Within PET-MAD-S 1.6 (machine-learned potential), Be2 S1 Se2 Zn1 in Cmc21, No. 36 is found to have a lowest zone-center optical phonon frequency (negative if imaginary) of 83.53 cm-1.
Within LDA, RhPt2Sn in P4/mmm is found to have a mean atomic volume of 15 A^3/atom.
Within HLE17, BeZnS2 in Cm is found to have a directional harmonic mean hole mass ⟨1/mh*⟩⁻¹ of 0.612 m0.
Be1 Se1 Te3 Zn3 in Amm2, No. 38 was studied in r²SCAN, where its E_form equals -0.6 eV per atom.
As1 La6 P3 Se2 in C2, No. 5 was studied in SevenNet-0 (machine-learned potential), where its transverse elastic wave velocity in the polycrystal equals 2.271 km s⁻¹ and its Debye temperature from elastic constants equals 248.1 K.
Within HISS, Nb5 Ti1 in Cmmm, No. 65 (at 7.5 GPa) is found to have a mean atomic volume of 17 A^3/atom.
Within LDA, Ag1 Ti2 in I4/mmm, No. 139 (-1.5% uniaxial strain along [001], other dimensions held) is found to have a calculated Eg of 0.0 eV.
Ba1 Mg1 Na2 in Fm-3m, No. 225 was studied in PET-OMat-S (machine-learned potential), where its Voigt–Reuss–Hill shear modulus equals 3.15 GPa, its VRH Young's modulus equals 8.79 GPa, its C11 equals 15.34 GPa, its C12 equals 13.09 GPa, its C44 equals 6.09 GPa and its Voigt-Reuss-Hill Poisson ratio ν_VRH equals 0.394.
Within SevenNet-0 (machine-learned potential), Bi2 Se2 Te1 in I4/mmm, No. 139 (remark: doubtful: it relaxed to a cell whose proportions differ from the given one's by over 8%) is found to have a lowest zone-center optical phonon frequency (negative if imaginary) of -50.00 cm-1.
Within HSE06, Al1 As1 O4 in I-4, No. 82 (+2% biaxial strain in the (001) plane) (remark: doubtful: two programs disagree under PBEsol) is found to have a shortest O nearest-neighbour distance of 1.675 angstrom.
Within r²SCAN, In8P3As4Sb in Pm is found to have a mean atomic volume of 28 A^3/atom.
BaSrPtBr in P21/m was studied in HSEsol, where its mean atomic volume equals 32 A^3/atom.
Within HSE06, Al3 As1 N1 P1 in P3m1, No. 156 (at 8 GPa) is found to have a mean atomic volume of 16 A^3/atom.
Ta3MoN2 in P3m1 was studied in PET-OMat-S (machine-learned potential), where its Voigt–Reuss–Hill shear modulus equals 65.43 GPa, its VRH Young's modulus equals 180.6 GPa, its C11 equals 355.0 GPa, its C12 equals 164.4 GPa, its C13 equals 205.1 GPa and its C33 equals 417.2 GPa.
Ag2 Fe1 S4 Si1 in Fmm2, No. 42 was studied in HSE06, where its CBM effective mass equals 0.32 m0.
C5 Si4 Zr1 in I-4, No. 82 was studied in r²SCAN, where its lowest zone-center optical phonon frequency (negative if imaginary) equals 234.0 cm-1.
Ge1 Hf2 O8 Sn1 in I-4m2, No. 119 was studied in LDA (remark: doubtful: it includes the strain energy of another functional's geometry), where its ΔH_mix relative to HfGeO4 (I41/amd) and HfSnO4 (I41/amd) equals 8.897 meV per atom.
Within TASK, N2 O1 Ta1 Y1 in Fmm2, No. 42 is found to have a directional harmonic mean hole mass ⟨1/mh*⟩⁻¹ of 0.452 m0.
Within LAK, C4 Ge1 Pb1 Si3 Sn1 in P1, No. 1 (remark: doubtful: it includes the strain energy of another functional's geometry) is found to have a ΔH_mix relative to GeSi4C4Sn (I-4) and GePb4C4Sn (I-4) of 37.82 meV per atom.
Hg1 Mg2 Se4 Zn1 in P3m1, No. 156 was studied in PBEsol (remark: doubtful), where its average lattice thermal conductivity at 300 K equals 2.486 W/mK, its lattice thermal conductivity perpendicular to the c axis at 300 K equals 3.150 W/mK, its c-axis κ_lat at 300 K equals 1.159 W/mK and its average lattice thermal conductivity of the isotopically pure crystal at 300 K equals 2.555 W/mK.
Within optB88-vdW, Ni1 Pt1 W2 in Pmm2, No. 25 is found to have a mean atomic volume of 15 A^3/atom.
Within PBEsol, Rh3Pd3Zn3InGa2 in Cmm2 (at 8 GPa) is found to have a D(E) averaged from about 0.4 eV below to about 0.4 eV above EF of 0.328 states/eV per atom.
Br2 F1 La1 in P63/mmc, No. 194 was studied in r2SCAN+D3(BJ), where its E_form equals -3.2 eV per atom.
Within PBEsol, C1 Ge1 Si1 in P3m1, No. 156 (at 12 GPa) is found to have a D(E) averaged from about 0.2 eV below to about 0.2 eV above EF of 0.256 states/eV per atom.
As3 Hf1 La1 Zn1 in P21/m, No. 11 was studied in PBEsol, where its mean atomic volume equals 22 A^3/atom.
As1 Ca2 N8 P3 in P1, No. 1 was studied in HSE06 (remark: doubtful: it includes the strain energy of another functional's geometry), where its ΔH_mix relative to CaP2N4 (Cc) and CaAs2N4 (Cc) equals 8.777 meV per atom.
Within HSE06, In1 N2 Sc1 in R-3m, No. 166 (+0.8% biaxial strain in the (0001) plane) is found to have a calculated Eg of 3.1 eV.
Within PBEsol, Ge3 In4 P4 Si1 in Cm, No. 8 (remark: doubtful: the gap is so narrow that the bands may be inverted) is found to have a directional harmonic mean hole mass ⟨1/mh*⟩⁻¹ of 0.075 m0.
Within PBEsol, rock-salt LaSe in Fm-3m is found to have a lattice parameter along the a axis of 6.019 angstrom, a density of 6.636 g/cm³, a mean NN distance of 3.010 angstrom and an average distance from Se to its 6 nearest neighbors of 3.010 angstrom. In experiments on it, a = 6.06 Å (rock-salt).
Within revPBE0, Ge1 Lu2 Mg1 O6 in R3, No. 146 (+2.4% biaxial strain in the (0001) plane, other dimensions held) is found to have a calculated smallest valence-to-conduction band gap at the same k-point of 6.263 eV.
B1 In1 P1 Sb1 in R3m, No. 160 was studied in HSE06, where its D(E) averaged from about 0.2 eV below to about 0.2 eV above EF equals 0.189 states/eV per atom.
Within PBEsol, La2 S1 Se2 in Immm, No. 71 is found to have a mean atomic volume of 33 A^3/atom.